DFT results

| formula | symmetry | system | functional | electronic density of states near the Fermi level (within about 0.4 eV) [states/eV per atom] |
|---|---|---|---|---|
| TiMoAlN | P-3m1 | neutral point defect Ti_Mo, 32-atom cell | LDA | 0.528 |
| Ta2VCo3 | P63/mmc | - | PBEsol | 1.154 |